Calculated properties

compound; case; theory; d(I_ads–Ru_surf), shortest [Å]
iodine adatom on oxygen-precovered ruthenium (0001) (11.8 × 10¹⁴ O atoms/cm²); slab area 1.02 × 10⁻¹⁴ cm² per cell; rev-vdW-DF2; 2.69